DFT results

pyrite-type CdS$_2$ by r2SCAN + SOC => valence-band spin-splitting energy 0.00 meV, valence-band linear Rashba/Dresselhaus spin-splitting coefficient 0.00 eV Å, CB spin splitting 0.00 meV, spin-splitting coefficient α for conduction electrons 0.00 eV Å
Tl$_2$HfI$_5$Br (I4mm) by r2SCAN + SOC => valence-band spin-splitting energy 0.00 meV, valence-band linear Rashba/Dresselhaus spin-splitting coefficient 0.06 eV Å, CB spin splitting 0.00 meV